Computed values

We ran PBEsol with the coupling to phonons on Hf3Si2 [P4/mbm, #127] and found that its Sommerfeld constant γ is 11.49 mJ/(mol K²).

When γ-disodium tetrafluoroberyllate [Pnma, #62] is calculated with HSE06 hybrid DFT, the theoretical bandgap energy is 9.23 eV.